RPBE run on DySe2 (P4/nmm), (001) surface finished: hydrogen adsorption energy calculated with the RPBE functional = 0.94 eV
r2SCAN+D4 run on AlGePo (R-3m) finished: calculated density = 5.73 g cm⁻³, decomposition energy ΔE_d (compound minus competing phases) = -14 meV atom⁻¹